{"compound": "LiSrMnCl6", "space_group": "C2", "method": "r2SCAN+U+rVV10", "effective electron mass at 14° to the [101] direction [mₑ]": 2.8, "me* along b [mₑ]": 5.1, "effective electron mass at 10° to the [10−1] direction [mₑ]": 18}
{"compound": "La6Sb3As2P", "space_group": "C2/m, monoclinic", "system": "Mössbauer signal from 121Sb nuclei", "method": "r2SCAN+rVV10", "average isomer shift relative to InSb [mm/s]": 1.00}
{"compound": "MnTeS2", "space_group": "P2/m, monoclinic", "method": "HSE06 hybrid DFT", "theoretical VBM–CBM gap [eV]": 0.00}
{"compound": "La6Sn2Si", "space_group": "Amm2, orthorhombic", "method": "r2SCAN meta-GGA", "density of states at the Fermi level [per eV per atom]": 0.71}
{"compound": "Pt3Cu3In2", "space_group": "Pmmm, orthorhombic", "method": "r2SCAN meta-GGA", "ε1 at 633 nm": -8.1, "imaginary part of the relative permittivity at 633 nm": 17}
{"compound": "ordered K2AuSb0.5P0.5", "space_group": "Amm2, orthorhombic", "method": "HSE06 hybrid DFT", "theoretical VBM–CBM gap [eV]": 1.51}
{"compound": "KZnP", "space_group": "P-6m2, hexagonal", "method": "r2SCAN+rVV10", "basal-plane hole effective mass [mₑ]": 0.31, "hole mass parallel to the c-axis [mₑ]": 8.9}
{"compound": "Nb5WMo6", "space_group": "Immm, orthorhombic", "method": "r2SCAN meta-GGA", "color coordinate L*": 79, "CIELAB red-green coordinate a*": 3, "CIELAB b*": -3, "CIE 1976 a,b chroma": 4}
{"compound": "PdAg2Sn4", "space_group": "C2/m, monoclinic", "method": "r2SCAN meta-GGA", "enthalpy of formation [eV per atom]": -0.08}
{"compound": "ZrRh4Zn2Al", "space_group": "P4/mmm, tetragonal", "method": "r2SCAN meta-GGA", "Zr 4d orbital occupancy per atom": 3.0, "centre of gravity of the occupied Zr 4d states with respect to the Fermi energy [eV]": -3.08, "Rh 4d orbital occupancy per atom": 8.5, "centre of gravity of the occupied Rh 4d states with respect to the Fermi energy [eV]": -2.58, "Zn 3d orbital occupancy per atom": 10, "centre of gravity of the occupied Zn 3d states with respect to the Fermi energy [eV]": -7.06}
{"compound": "LaAgAu4", "space_group": "F-43m", "method": "r2SCAN meta-GGA", "plasma energy [eV]": 3.58, "RMS Fermi velocity [×10⁵ m/s]": 4.46, "resistivity–mean free path product (ρλ) [×10⁻¹⁶ Ω m²]": 19.1}
{"compound": "BiInSn2Se5", "space_group": "Cmc21", "method": "r2SCAN+rVV10", "pressure derivative of the band gap [meV/GPa]": -68.7, "theoretical dE_g/d ln V [eV]": 1.75, "theoretical direct band gap deformation potential ∂Eg,dir/∂ln V [eV]": 1.64, "K [GPa]": 25.5}
{"compound": "SnVO4", "space_group": "Cmmm, orthorhombic", "method": "r2SCAN+U", "electron effective mass along a [mₑ]": 1.3, "electron m* (∥ c) [mₑ]": 3.4, "me* along b [mₑ]": 16}
{"compound": "MnFe3N4", "space_group": "I-42m, tetragonal", "method": "r2SCAN meta-GGA", "volume per atom [Å^3/atom]": 10.9}
{"compound": "BaSr2CuF8", "space_group": "P-1, triclinic", "method": "r2SCAN+U", "electric field gradient Vzz at Ba [×10²¹ V/m²]": 8.00, "quadrupole asymmetry parameter for barium": 0.47, "absolute value of the nuclear quadrupole coupling constant of barium [MHz]": 45.6, "highest-frequency Ba NQR line [MHz]": 23.7, "electric field gradient Vzz at Sr [×10²¹ V/m²]": -4.01, "quadrupole asymmetry parameter for strontium": 0.34}
{"compound": "Sr3Ir3Ga8", "space_group": "Immm, orthorhombic", "method": "r2SCAN meta-GGA", "ħω_p (intraband, unscreened) [eV]": 3.38, "lowest principal unscreened plasma frequency [eV]": 3.05, "lowest plasmon energy [eV]": 13.83, "−ε′/ε″ (633 nm)": 0.01, "total solar absorptance of an opaque surface [%]": 44, "visible light transmittance of a 10 nm film [%]": 26}
{"compound": "Ta5GaSi2", "space_group": "I4/mcm, tetragonal", "method": "r2SCAN meta-GGA", "ħω_p (intraband, unscreened) [eV]": 2.78, "lowest principal unscreened plasma frequency [eV]": 2.62, "lowest plasmon energy [eV]": 20.65, "total solar absorptance of an opaque surface [%]": 44, "visible light transmittance of a 10 nm film [%]": 24, "spectral extent of optical hyperbolicity [eV]": 0.00}
{"compound": "Na3VSe4", "space_group": "P-43m, cubic", "method": "r2SCAN+rVV10", "electron effective mass m* [mₑ]": 4.00}
{"compound": "LuCr2Si2", "space_group": "I4/mmm", "method": "r2SCAN meta-GGA", "ρλ along the worst axis [×10⁻¹⁶ Ω m²]": 26.0}
{"compound": "Pd3Pt3Zn2", "space_group": "Pmmm, orthorhombic", "method": "r2SCAN meta-GGA", "theoretical VBM–CBM gap [eV]": 0.00}
{"compound": "Ba5InGa2", "space_group": "I4/mcm, tetragonal", "method": "r2SCAN meta-GGA", "magnetization [T]": 0.023, "degree of spin polarisation at the Fermi energy [%]": 74}
{"compound": "strontium lanthanum gallate", "space_group": "I4mm, tetragonal", "method": "r2SCAN shifted to the HSE06 gap", "optical absorption edge at 1 μm⁻¹ (direct transitions only) [eV]": 5.36, "theoretical blueshift of the absorption onset from the bandgap [eV]": 0.58, "optical absorption edge at 10 μm⁻¹ (direct transitions only) [eV]": 6.29, "coefficient of direct absorption for 589 nm light [per μm]": 0.00, "ideal solar conversion efficiency of a 0.5 micron thick PV cell without phonon-assisted absorption [%]": 0.0}
{"compound": "Cs2TlScS4", "space_group": "Fddd", "method": "r2SCAN+rVV10", "absolute value of the nuclear quadrupole coupling constant of sulfur [MHz]": 22.4, "highest-frequency S NQR line [MHz]": 11.2}
{"compound": "Ra2ZnN2", "space_group": "I4/mmm, tetragonal", "method": "HSE06 hybrid DFT", "theoretical VBM–CBM gap [eV]": 1.06}